DFT results

TASK on r²SCAN geometries gives W_Mg-doped MgZnO2 (Pmc2_1, 3.12% of Mg sites, 6.6×10^20 cm^-3) (ordered-alloy crystal, periodically repeated neutral dopant, fixed undoped r2SCAN cell, mirror-only (m) site, no spin–orbit coupling) (remark: not checked against measurements; another form is close in energy, and other methods may prefer it) a change in energy on doping of the lowest component of the split majority-spin conduction band edge of -1.377 eV, a spectral weight of the lowest sublevel of the split conduction band edge (majority spin) of 14 %, a 2nd-lowest majority-spin CBM sublevel shift (doped minus undoped) of 0.083 eV and a majority-spin spectral weight of the second-lowest split conduction-band-edge level of 84 %. RPBE gives cubic NbN (niobium nitride) (Fm-3m, No. 225) (uniaxial strain ε_zz, z ⊥ (100), ε_xx = ε_yy = ε_xy = 0) (remark: not checked against measurements; in r2SCAN the structure is unstable, or nearly so, even before it's strained; earlier instabilities weren't tested) a theoretical strength σ_th without Poisson contraction (uniaxial strain, first Cauchy stress peak) of 30.1 GPa and a nominal tensile strain at the stress maximum of 13.5 %. HSE06 on r²SCAN geometries gives an O atom (bonded to 1 Ga and 2 Zn; 3.03 Å from the defect) at interstitial H (charge -1; as H on metal; nearest metals Ga at 1.6 Å, Ga at 2.4 Å, Zn at 3.0 Å, Zn at 3.2 Å and Zn at 3.3 Å) in amorphous gallium zinc oxide with an atomic Ga:Zn ratio of 1:2 (remark: such values missed their lab check; a learned potential made the glass; usually not the lowest form at this charge; includes a lasting rearrangement of the glass) a NQCC C_Q for ¹⁷O of 4.66 MHz. PBEsol on r²SCAN+rVV10 geometries gives perovskite BaTiO3 with 1 K for Ba and 1 Ta for Ti in 8 formula units (one quasi-random cell, stress-free, space group Cm, pseudocubic axes a ≤ b ≤ c) (remark: not checked against measurements) an avg. O Born effective charge (BEC, aa component) of -3.00 e, an average Z*_bb(O) of -3.00 e and a mean Born effective charge Z*_cc of O of -2.99 e. r2SCAN meta-GGA predicts that an H atom (neighbours Zn at 1.67 Å (which has 3 O), In at 2.04 Å (5 O); nearest O at 2.61 and 2.62 Å) at interstitial H (charge -1; as H on metal; nearest metals Zn at 1.7 Å, In at 2.0 Å, Zn at 2.5 Å, In at 3.1 Å and In at 3.3 Å) in amorphous indium zinc oxide with an atomic In:Zn ratio of 2:1 (remark: such values missed their lab check, which had only other elements; a learned potential made the glass; usually not the lowest form at this charge; includes a lasting rearrangement of the glass) has a C_Q(²H) of 0.051 MHz and an EFG asymmetry parameter η of 0.29. r²SCAN+rVV10 gives the etch step *NH + HI(g) → I (on 1 Ga) + *NH-H (HI splitting its H-I bond) on GaN(10-10) surface with one terminal Ga-F bond per top-layer Ga and one terminal N-H bond per top-layer N (computational cell spanning 0.99 nm² in the surface plane) a vibrational zero-point correction to ΔE‡ with respect to the pre-reaction adsorption complex of -0.06 eV, a ΔZPE (separated reactants → TS) of -0.03 eV, a change in zero-point energy upon adsorption, before reaction of 0.03 eV and a ZPE correction to ΔE_rxn (product relative to separated reactants) of 0.16 eV. r2SCAN meta-GGA predicts that a silicon vacancy (V_Si) near the interface of SiO2 with (110)-oriented Si0.75Ge0.25 coherently strained to silicon (d = 0.8 Å from interface 2 into Si0.75Ge0.25, O_1Si_3 coordination, Fermi level at the Si0.75Ge0.25 valence-band maximum, Si reference) (remark: one site in one model; includes a wider rearrangement of the stack; not checked against measurements) has a formation energy of the -1 charge state of 2.87 eV. ωB97M-V/SMD//B3LYP-D4 with no outer waters predicts that aqueous [Hg(C6H5N3)(H2O)5]²⁺ (distorted octahedral, singlet, ligand bound by 1 ring N, protonated at ring N; ligand, in any protonation state: benzotriazole) has a Wiberg bond order between mercury and the coordinated ring nitrogen of 0.29, a minimum Hg–water Wiberg bond order of 0.07 and a largest Hg–O(water) Wiberg bond index of 0.17. r2SCAN meta-GGA gives a V_O–H complex near the o-Hf0.5Zr0.5O2(100)/a-SiO2 interface (depth in a-SiO2 = 1.9 Å, relative to interface 1) (remark: one site in one model; the passivant doesn't stay bonded at the defect; not checked against measurements) a passivation energy E_pass (H2-molecule reference, negative = exothermic) at midgap Fermi level of orthorhombic Hf0.5Zr0.5O2 of -0.95 eV. DFT (PBEsol) predicts that the band of the antisymmetric deformation of CH3 bonded to C (2 modes per cell) at the reacting site after the step O-MoCl4* + AlEt3 → O-MoEtCl3* + AlEt2Cl (earlier: MoCl5 binds at O-H and loses Cl as HCl) on α-cristobalite SiO2(101) with 4.9 single silanols per nm² (1.6 nm² cell) (remark: such values missed their lab check in r2SCAN+rVV10; another conformer than in r2SCAN+rVV10; the product may have lower forms) has an ω_harm (intensity-weighted mean) of 1410 cm^-1. harmonic transition-state theory on r²SCAN+rVV10//rev-vdW-DF2 gives the reaction AlH(CH3)2* → AlH(CH3)* + CH3* on Al/Ni-terminated NiAl(110) precovered with 3.0 (EtCp) per nm² (1.64 nm² of surface per periodic cell) (remark: the same calculation in rev-vdW-DF2 missed its lab check on clean surfaces' barriers; an adsorbed state may be short-lived; the saddle has no imaginary mode on a rigid slab) a log10 of the site-normalized backward rate constant in s⁻¹ at unit coverages, 300 °C of 9.6. r2SCAN meta-GGA gives Cl bound to a monovacancy in cubic V (vanadium) (Im-3m, No. 229) (Cl at a site neighboring 10 V) (remark: run without spin, though r2SCAN would give the crystal moments) a ħω_min of the three Cl normal modes (frozen host) of 18 meV, an energy quantum of the second-highest of the three localised chlorine vibrations with the host held fixed of 18 meV and a highest vibrational mode energy ħω of Cl (host atoms fixed) of 31 meV.